Computed values

- O-vacancy defect near the interface of an amorphous HfO<sub>2</sub> film on amorphous In<sub>2</sub>O<sub>3</sub>, site with 1 Hf and 2 In neighbors in amorphous In<sub>2</sub>O<sub>3</sub>, 0.6 Å away from interface 1: HSE (remark: one site in one model) net spin moment (charge state +2) 0.00 μB, shortest distance across the vacancy, In-Hf (charge state +2) 3.61 Å
- O-vacancy defect near the interface of an amorphous ZrO<sub>2</sub> film on amorphous SiO<sub>2</sub>, a-SiO<sub>2</sub> side, 5.6 Å from interface 2, site with 2 Si nearest neighbors: HSE (remark: one site in one model) net spin moment (charge state 0) 0.00 μB, shortest distance across the vacancy, Si-Si (charge state 0) 2.35 Å
- Hf_Si point defect near the HfO<sub>2</sub>/Si(001) interface, 1.3 Å into the Si from interface 2, the lower (001) face of Si against HfO2, at a site bonded to 4 Si: HSE (remark: one site in one model; its depth differs with its charge) net spin moment (charge state +2) 0.00 μB, length of the Hf atom's shortest bond, to O (charge state +2) 1.933 Å, intrinsic atomic orbital (IAO) charge of the Hf atom (charge state +2) 1.11 e
- V_O + N near the interface of a-Al<sub>2</sub>O<sub>3</sub> on a-InGaZnO<sub>4</sub>, 1.6 Å into the a-InGaZnO<sub>4</sub> from interface 2: HSE (remark: one site in one model) net spin moment (charge state +5) 0.00 μB, length of the N atom's shortest bond, to O (charge state +5) 1.218 Å, intrinsic atomic orbital (IAO) charge of the N atom (charge state +5) 0.21 e
- interstitial O near the a-HfO<sub>2</sub>/a-In<sub>3</sub>GaZn<sub>2</sub>O<sub>8</sub> interface, in amorphous In<sub>3</sub>GaZn<sub>2</sub>O<sub>8</sub>, 4.3 Å from interface 2, coordinated by 2 In and 2 Zn in charge state +2 and by 3 In and 1 Zn in charge state -2: HSE (remark: one site in one model; the defect moves or rebonds away from this site) net spin moment (charge state +1) 1 μB, length of the O atom's shortest bond, to Zn (charge state +1) 1.901 Å, intrinsic atomic orbital (IAO) charge of the O atom (charge state +1) -1.05 e, largest Hirshfeld spin of one atom, on O (charge state +1) 0.55 μB
- one chlorine atom on free-standing monolayer hexagonal BN with a Stone–Wales defect, final site on arrival from beneath the relaxed defect, whose faces are inequivalent and one called upper: RPBE-D3(0) on r2SCAN+rVV10 geometries (remark: bonds of the sheet break open; new bonds form within the sheet; the atom heals the defect) net spin moment 1 μB
- double Cl substitution at adjacent upper and lower Se sites of an isolated 2H-WSe<sub>2</sub> monolayer: HSE (remark: such sites, shapes and spins missed their lab check) net spin moment (charge +2) 0.0 μB, net spin moment (charge +1) 1 μB, net spin moment (charge 0) 0.0 μB, net spin moment (charge -1) 1 μB
- a Ge dangling bond (backed by two Ge and one Si) with added Cl near the interface of SiO2 on relaxed Si0.25Ge0.75(001), 0.5 Å into the Si0.25Ge0.75 from interface 2: HSE (remark: one site in one model) net spin moment (charge state 0) 0.00 μB, length of the Cl atom's shortest bond, to Ge (charge state 0) 2.184 Å, intrinsic atomic orbital (IAO) charge of the Cl atom (charge state 0) -0.28 e
- free-standing monolayer h-BN with a single B vacancy whose 3 rim atoms are replaced by O, 71 sheet atoms per periodic cell: r2SCAN+rVV10 net spin moment 0.00 μB, radius of the widest straight channel through the sheet (to the nuclei) 1.54 Å, out-of-plane buckling 0.01 Å, largest displacement of an atom as the defect relaxes 0.10 Å
- S vacancy with added F near the interface of amorphous HfO<sub>2</sub> on monolayer WS<sub>2</sub>, 1.5 Å inside the WS<sub>2</sub> monolayer, measured from interface 1: HSE06+D3(BJ) (remark: one site in one model) net spin moment (charge state 0) 1 μB, length of the F atom's shortest bond, to W (charge state 0) 2.130 Å, intrinsic atomic orbital (IAO) charge of the F atom (charge state 0) -0.49 e, largest Hirshfeld spin of one atom, on W (charge state 0) 0.69 μB
- an O vacancy with added H near the interface of SiO2 on the polar faces of GaN, 1.4 Å into the amorphous SiO2 from interface 2, the N face, (000-1), of GaN against SiO2: HSE (remark: one site in one model; the passivant doesn't stay bonded at the defect) net spin moment (charge state +3) 0.00 μB, length of the H atom's shortest bond, to O (charge state +3) 1.037 Å, intrinsic atomic orbital (IAO) charge of the H atom (charge state +3) 0.40 e
- one NO molecule on free-standing monolayer 1H-MoS2 with a vacancy of one Mo and all its six S neighbours, dissociated and chemisorbed: HSE06-D3(BJ) on r2SCAN+rVV10 geometries (remark: one such state, which may not be the lowest) net spin moment 1 μB, size of the largest atomic moment that opposes the main one (in its PAW sphere) 0.50 μB, size of the largest atomic moment (in its PAW sphere) 0.95 μB, computed gap between the filled and empty levels at Γ (in a periodic sheet of 74 atoms) 0.95 eV
- one O atom on free-standing graphene with a divacancy whose 4 rim atoms each carry one H, in its deepest site: rev-vdW-DF2 on r2SCAN+rVV10 geometries (remark: a lower state that displaces an atom of the sheet isn't counted) net spin moment 1.74 μB
- Ta on W's site in free-standing monolayer WS2 (2H) under 2% biaxial compression: HSE (remark: such sites, shapes and spins missed their lab check) net spin moment (charge 0) 1 μB, distance from the Ta atom to its nearest neighbour, S (charge 0) 2.41 Å, Bader charge of the Ta atom (charge 0) 1.83 e, net spin moment (charge -1) 0.0 μB, distance from the Ta atom to its nearest neighbour, S (charge -1) 2.42 Å, Bader charge of the Ta atom (charge -1) 1.81 e
- N on O's site near the interface of amorphous Al2O3 on amorphous InGaZn4O7, 5.2 Å into the amorphous Al2O3 from interface 1, at a site bonded to 3 Al: HSE (remark: one site in one model) net spin moment (charge state 0) 1 μB, length of the N atom's shortest bond, to Al (charge state 0) 1.858 Å, intrinsic atomic orbital (IAO) charge of the N atom (charge state 0) -0.77 e, largest Hirshfeld spin of one atom, on N (charge state 0) 0.69 μB
- C_O with an additional H near the a-SiO<sub>2</sub>/a-InGaZnO<sub>4</sub> interface, model 2, 3.4 Å into the a-InGaZnO<sub>4</sub> from interface 2: HSE (remark: one site in one model; the passivant doesn't stay bonded at the defect) net spin moment (charge state +7) 0.00 μB
- interstitial H near the interface of HfSiO4 on Si(001), 0.2 Å into the amorphous HfSiO4 from interface 2, the lower (001) face of Si against HfSiO4, bonded to 2 Si at charge +1, bonded to 1 Si at charge -1: HSE (remark: one site in one model) net spin moment (charge state -1) 0.00 μB, length of the H atom's shortest bond, to Si (charge state -1) 1.480 Å, intrinsic atomic orbital (IAO) charge of the H atom (charge state -1) -0.13 e
- C on O's site with added H near the interface of amorphous Al2O3 on amorphous InGa3Zn2O8, 1.8 Å into the amorphous InGa3Zn2O8 from interface 1: HSE (remark: one site in one model; the passivant doesn't stay bonded at the defect; its depth differs with its charge) net spin moment (charge state +4) 1 μB, largest Hirshfeld spin of one atom, on Ga (charge state +4) 0.43 μB
- one N atom on free-standing monolayer h-BN with a 21.8° tilt boundary of pentagons and heptagons, with B-B bonds, the relaxed defect's two sides differ, and one is called the upper, at the transition state for passing through: HSE06-D3(BJ) on r2SCAN+rVV10 geometries (remark: bonds of the sheet break open; changing places with one of the sheet's atoms may be far easier) net spin moment 1 μB
- Ga vacancy point defect near the junction of GaN(0001) and Al<sub>0.25</sub>Ga<sub>0.75</sub>N lattice-coherent with it in the plane, 1.6 Å into Al<sub>0.25</sub>Ga<sub>0.75</sub>N off interface 1, where GaN presents its Ga face (0001) to Al<sub>0.25</sub>Ga<sub>0.75</sub>N, 4×N coordination: HSE (remark: one site in one model; the defect moves or rebonds away from this site) net spin moment (charge state +3) 0.00 μB, shortest distance across the vacancy, N-N (charge state +3) 1.26 Å
- Al substituting for Zr near the a-ZrO<sub>2</sub>/a-Al<sub>2</sub>O<sub>3</sub> interface, a-ZrO<sub>2</sub> side, 0.7 Å from interface 1, site with 7 O nearest neighbors: HSE (remark: one site in one model) net spin moment (charge state 0) 1 μB, length of the Al atom's shortest bond, to O (charge state 0) 1.779 Å, intrinsic atomic orbital (IAO) charge of the Al atom (charge state 0) 1.23 e, largest Hirshfeld spin of one atom, on O (charge state 0) 0.67 μB
- interstitial C near the interface of nitrided SiO2 on the polar faces of 4H-SiC, 5.6 Å into the amorphous SiO2 from interface 1, the Si face, (0001), of 4H-SiC against nitrided SiO2, bonded to 1 O + 1 Si at charge +2, bonded to 1 O + 2 Si at charge -1: HSE (remark: one site in one model) net spin moment (charge state -1) 1 μB, length of the C atom's shortest bond, to O (charge state -1) 1.350 Å, intrinsic atomic orbital (IAO) charge of the C atom (charge state -1) -0.53 e, largest Hirshfeld spin of one atom, on C (charge state -1) 0.50 μB
- near-interface Si vacancy in Si<sub>2</sub>N<sub>2</sub>O/Si(001), 2.1 Å into the Si from interface 2, Si coordination 4: HSE (remark: one site in one model) net spin moment (charge state +1) 1 μB, shortest distance across the vacancy, Si-Si (charge state +1) 2.55 Å, largest Hirshfeld spin of one atom, on Si (charge state +1) 0.48 μB
- Ga vacancy near the interface of Si<sub>3</sub>N<sub>4</sub> on the polar faces of Al<sub>0.25</sub>Ga<sub>0.75</sub>N, Al<sub>0.25</sub>Ga<sub>0.75</sub>N (000-1) N-face against Si<sub>3</sub>N<sub>4</sub>, interface 2, 3.9 Å into Al<sub>0.25</sub>Ga<sub>0.75</sub>N, site bonded to 4 N: HSE (remark: one site in one model; the defect moves or rebonds away from this site) net spin moment (charge state -2) 1 μB, shortest distance across the vacancy, N-N (charge state -2) 2.94 Å, largest Hirshfeld spin of one atom, on N (charge state -2) 0.73 μB